DFT results

[PBEsol] Cd2In3GaO8 in R-3m, #166: softest optical mode frequency at q = 0 (negative if unstable) = 85.02 cm-1
[r2SCAN] orthorhombic B19 TiNi: softest optical mode frequency at q = 0 (negative if unstable) = 107.3 cm-1